[r2SCAN meta-GGA] pyrochlore gadolinium ruthenate: electron DOS effective mass = 1.2 m₀, CB effective density of states at 300 K = 3.4e+19 cm^-3, energy distance to the next-lowest conduction band with the same spin orientation = 0.25 eV, hole effective mass = 2.3 m₀, m_h* (DOS) = 2.1 m₀, N_V (300 K) = 7.5e+19 cm^-3